Compound; Space group; Theory; Result
Na2Li2ScNbN4; Pm, #6; GGA-PBEsol; "mean distance from Li to its 7 nearest neighbours 2.378 Å; mean distance from Na to its 7 nearest neighbours 2.607 Å"
Na2LiN3O6; Imm2, #44; GGA-PBEsol; mean distance from Li to its 7 nearest neighbours 2.353 Å